Simulation summary

With DFT (r2SCAN), we obtain for Pt5Al2O4 in R-3m a formation energy of -1.56 eV per atom.

With DFT (r2SCAN), we obtain for ordered Cd0.5Zn0.5O in #156 a formation energy of -1.34 eV per atom.

Calculations on Ba4 Er3 O18 Pa3 Ra2 in #12 with r2SCAN+rVV10 yield a formation energy of -3.71 eV per atom.

With hybrid DFT (HSE06), we obtain for SiSe (silicon monoselenide) in #186 a formation energy of 0.05 eV per atom.

With DFT (r2SCAN), we obtain for Nb5 Re1 Ti4 in #83 a formation energy of -0.07 eV per atom.

With DFT (r2SCAN), we obtain for VB (vanadium monoboride) in #141 a formation energy of -0.91 eV per atom. In experiments on VB (Cmcm), the formation enthalpy is -138.49 kJ/mol, or -0.71768 eV/atom (298 K).

With DFT (PBEsol), we obtain for Mg1 Sc3 Tc15 V1 Zr4 in #156 a formation energy of -0.26 eV per atom.

With r2SCAN+U, we obtain for NaVO3 (sodium metavanadate) in #38 a formation energy of -2.32 eV per atom. As measured, NaVO3 (monoclinic, C2/c) has a formation enthalpy of -1145 kJ/mol (298 K).

With hybrid DFT (HSE06), we obtain for B4As3P in P-4m2 a formation energy of -0.19 eV per atom.

With DFT (r2SCAN), we obtain for B2 O6 Rh1 Y1 in #15 a formation energy of -2.50 eV per atom.

Calculations on Ir2 Ni3 O18 Pt3 Rh4 in #143 with r2SCAN+U yield a formation energy of -0.89 eV per atom.

Calculations on Ru4 Sc3 Sn1 in #229 with DFT (r2SCAN) yield a formation energy of -0.59 eV per atom.